Computed values

According to r2SCAN+rVV10 shifted to the HSE06 gap, C14H32N6 (P-1) has a direct absorption edge (α = 1 μm⁻¹) of 5.40 eV, a computed E_onset − Eg of 0.20 eV, a direct absorption edge (α = 10 μm⁻¹) of 5.53 eV, a 589 nm absorption coefficient due to k-conserving transitions of 0.00 per μm and an ideal solar cell efficiency for a 0.5 μm thick absorber with direct absorption only of 0.0 %.
According to r2SCAN+rVV10 shifted to the HSE06 gap, C5H11N2O5P (P-1) has a direct absorption edge (α = 1 μm⁻¹) of 4.64 eV, a computed E_onset − Eg of 0.10 eV, a direct absorption edge (α = 10 μm⁻¹) of 4.89 eV, a 589 nm absorption coefficient due to k-conserving transitions of 0.00 per μm and an ideal solar cell efficiency for a 0.5 μm thick absorber with direct absorption only of 0.0 %.
According to r2SCAN+U shifted to the HSE06 gap, CuZnCoF6 (C2/c) has a direct absorption edge (α = 1 μm⁻¹) of 3.44 eV, a computed E_onset − Eg of 0.11 eV, a direct absorption edge (α = 10 μm⁻¹) of 4.58 eV, a 589 nm absorption coefficient due to k-conserving transitions of 0.00 per μm and an ideal solar cell efficiency for a 0.5 μm thick absorber with direct absorption only of 1.1 %.
At the r2SCAN shifted to the HSE06 gap level, BaThWN4 (P21/m) shows a direct absorption edge (α = 1 μm⁻¹) of 3.42 eV, a computed E_onset − Eg of 0.05 eV, a direct absorption edge (α = 10 μm⁻¹) of 3.85 eV, a 589 nm absorption coefficient due to k-conserving transitions of 0.00 per μm and an ideal solar cell efficiency for a 0.5 μm thick absorber with direct absorption only of 1.6 %.
At the r2SCAN shifted to the HSE06 gap level, BaZnO2 (Pnma) shows a direct absorption edge (α = 1 μm⁻¹) of 4.04 eV, a computed E_onset − Eg of 0.10 eV, a direct absorption edge (α = 10 μm⁻¹) of 4.98 eV, a 589 nm absorption coefficient due to k-conserving transitions of 0.00 per μm and an ideal solar cell efficiency for a 0.5 μm thick absorber with direct absorption only of 0.0 %.
At the r2SCAN+U shifted to the HSE06 gap level, Cs2CoF4 (I4/mmm) shows a direct absorption edge (α = 1 μm⁻¹) of 6.92 eV, a computed E_onset − Eg of 1.84 eV, a direct absorption edge (α = 10 μm⁻¹) of 6.99 eV, a 589 nm absorption coefficient due to k-conserving transitions of 0.00 per μm and an ideal solar cell efficiency for a 0.5 μm thick absorber with direct absorption only of 0.0 %.
At the r2SCAN+rVV10 shifted to the HSE06 gap level, C11H11NO6 (P-1) shows a direct absorption edge (α = 1 μm⁻¹) of 4.23 eV, a computed E_onset − Eg of 0.10 eV, a direct absorption edge (α = 10 μm⁻¹) of 4.40 eV, a 589 nm absorption coefficient due to k-conserving transitions of 0.00 per μm and an ideal solar cell efficiency for a 0.5 μm thick absorber with direct absorption only of 0.0 %.
According to r2SCAN shifted to the HSE06 gap, Mg3(SO4)2(OH)2 (P4_32_12) has a direct absorption edge (α = 1 μm⁻¹) of 8.58 eV, a computed E_onset − Eg of 0.81 eV, a direct absorption edge (α = 10 μm⁻¹) of 9.67 eV, a 589 nm absorption coefficient due to k-conserving transitions of 0.00 per μm and an ideal solar cell efficiency for a 0.5 μm thick absorber with direct absorption only of 0.0 %.
According to r2SCAN+U shifted to the HSE06 gap, NiCoF4 (Cmmm) has a direct absorption edge (α = 1 μm⁻¹) of 6.00 eV, a computed E_onset − Eg of 1.15 eV, a direct absorption edge (α = 10 μm⁻¹) of 6.14 eV, a 589 nm absorption coefficient due to k-conserving transitions of 0.00 per μm and an ideal solar cell efficiency for a 0.5 μm thick absorber with direct absorption only of 0.0 %.
According to r2SCAN+rVV10 shifted to the HSE06 gap, HoSCl (Pmmn) (remark: 4f levels left out) has a direct absorption edge (α = 1 μm⁻¹) of 4.39 eV, a computed E_onset − Eg of 0.57 eV, a direct absorption edge (α = 10 μm⁻¹) of 4.47 eV, a 589 nm absorption coefficient due to k-conserving transitions of 0.00 per μm and an ideal solar cell efficiency for a 0.5 μm thick absorber with direct absorption only of 0.0 %.
According to r2SCAN shifted to the HSE06 gap, Na3SiO3(OH)·H2O (P2_1/c) has a direct absorption edge (α = 1 μm⁻¹) of 6.48 eV, a computed E_onset − Eg of 0.72 eV, a direct absorption edge (α = 10 μm⁻¹) of 7.18 eV, a 589 nm absorption coefficient due to k-conserving transitions of 0.00 per μm and an ideal solar cell efficiency for a 0.5 μm thick absorber with direct absorption only of 0.0 %.
According to r2SCAN shifted to the HSE06 gap, SrMgF4 (P2_1/c) has a direct absorption edge (α = 1 μm⁻¹) of 9.09 eV, a computed E_onset − Eg of 0.08 eV, a direct absorption edge (α = 10 μm⁻¹) of 9.76 eV, a 589 nm absorption coefficient due to k-conserving transitions of 0.00 per μm and an ideal solar cell efficiency for a 0.5 μm thick absorber with direct absorption only of 0.0 %.
At the r2SCAN+rVV10 shifted to the HSE06 gap level, C5H3AgN6 (P21/c) shows a direct absorption edge (α = 1 μm⁻¹) of 3.03 eV, a computed E_onset − Eg of 0.47 eV, a direct absorption edge (α = 10 μm⁻¹) of 3.06 eV, a 589 nm absorption coefficient due to k-conserving transitions of 0.00 per μm and an ideal solar cell efficiency for a 0.5 μm thick absorber with direct absorption only of 3.4 %.
At the r2SCAN+U+rVV10 shifted to the HSE06 gap level, FeGaCl6 (Cm) shows a direct absorption edge (α = 1 μm⁻¹) of 3.43 eV, a computed E_onset − Eg of 0.06 eV, a direct absorption edge (α = 10 μm⁻¹) of 3.57 eV, a 589 nm absorption coefficient due to k-conserving transitions of 0.00 per μm and an ideal solar cell efficiency for a 0.5 μm thick absorber with direct absorption only of 1.6 %.
At the r2SCAN shifted to the HSE06 gap level, RbScO2 (R-3m) shows a direct absorption edge (α = 1 μm⁻¹) of 5.33 eV, a computed E_onset − Eg of 0.41 eV, a direct absorption edge (α = 10 μm⁻¹) of 5.73 eV, a 589 nm absorption coefficient due to k-conserving transitions of 0.00 per μm and an ideal solar cell efficiency for a 0.5 μm thick absorber with direct absorption only of 0.0 %.
According to r2SCAN+rVV10 shifted to the HSE06 gap, C6H16Cu2N2O12 (P-1) has a direct absorption edge (α = 1 μm⁻¹) of 4.43 eV, a computed E_onset − Eg of 0.03 eV, a direct absorption edge (α = 10 μm⁻¹) of 4.43 eV, a 589 nm absorption coefficient due to k-conserving transitions of 0.00 per μm and an ideal solar cell efficiency for a 0.5 μm thick absorber with direct absorption only of 0.0 %.
According to r2SCAN+rVV10 shifted to the HSE06 gap, Ba3LuCrS6 (R-3c) has a direct absorption edge (α = 1 μm⁻¹) of 2.97 eV, a computed E_onset − Eg of 0.04 eV, a direct absorption edge (α = 10 μm⁻¹) of 3.26 eV, a 589 nm absorption coefficient due to k-conserving transitions of 0.00 per μm and an ideal solar cell efficiency for a 0.5 μm thick absorber with direct absorption only of 5.0 %.
According to r2SCAN+rVV10 shifted to the HSE06 gap, BiCl3 (P-31m) has a direct absorption edge (α = 1 μm⁻¹) of 4.10 eV, a computed E_onset − Eg of 0.17 eV, a direct absorption edge (α = 10 μm⁻¹) of 4.46 eV, a 589 nm absorption coefficient due to k-conserving transitions of 0.00 per μm and an ideal solar cell efficiency for a 0.5 μm thick absorber with direct absorption only of 0.0 %.
At the r2SCAN+rVV10 shifted to the HSE06 gap level, CdGeI4 (C2/m) shows a direct absorption edge (α = 1 μm⁻¹) of 2.93 eV, a computed E_onset − Eg of 0.25 eV, a direct absorption edge (α = 10 μm⁻¹) of 3.29 eV, a 589 nm absorption coefficient due to k-conserving transitions of 0.00 per μm and an ideal solar cell efficiency for a 0.5 μm thick absorber with direct absorption only of 4.8 %.
At the r2SCAN+rVV10 shifted to the HSE06 gap level, CeHoH2I4 (P-6m2) (remark: 4f levels left out) shows a direct absorption edge (α = 1 μm⁻¹) of 3.38 eV, a computed E_onset − Eg of 0.05 eV, a direct absorption edge (α = 10 μm⁻¹) of 6.00 eV, a 589 nm absorption coefficient due to k-conserving transitions of 0.00 per μm and an ideal solar cell efficiency for a 0.5 μm thick absorber with direct absorption only of 1.5 %.
According to r2SCAN+U shifted to the HSE06 gap, CoGaF5 (C2/c) has a direct absorption edge (α = 1 μm⁻¹) of 5.94 eV, a computed E_onset − Eg of 0.84 eV, a direct absorption edge (α = 10 μm⁻¹) of 7.05 eV, a 589 nm absorption coefficient due to k-conserving transitions of 0.00 per μm and an ideal solar cell efficiency for a 0.5 μm thick absorber with direct absorption only of 0.0 %.
According to r2SCAN+U shifted to the HSE06 gap, Mg4MnO5 (C2/m) has a direct absorption edge (α = 1 μm⁻¹) of 5.26 eV, a computed E_onset − Eg of 1.15 eV, a direct absorption edge (α = 10 μm⁻¹) of 5.68 eV, a 589 nm absorption coefficient due to k-conserving transitions of 0.00 per μm and an ideal solar cell efficiency for a 0.5 μm thick absorber with direct absorption only of 0.0 %.
At the r2SCAN+rVV10 shifted to the HSE06 gap level, CsCdInBr6 (P312) shows a direct absorption edge (α = 1 μm⁻¹) of 4.16 eV, a computed E_onset − Eg of 0.20 eV, a direct absorption edge (α = 10 μm⁻¹) of 4.55 eV, a 589 nm absorption coefficient due to k-conserving transitions of 0.00 per μm and an ideal solar cell efficiency for a 0.5 μm thick absorber with direct absorption only of 0.0 %.
At the r2SCAN+rVV10 shifted to the HSE06 gap level, BaCa2Se3 (P-3m1) shows a direct absorption edge (α = 1 μm⁻¹) of 3.40 eV, a computed E_onset − Eg of 0.73 eV, a direct absorption edge (α = 10 μm⁻¹) of 3.56 eV, a 589 nm absorption coefficient due to k-conserving transitions of 0.00 per μm and an ideal solar cell efficiency for a 0.5 μm thick absorber with direct absorption only of 1.3 %.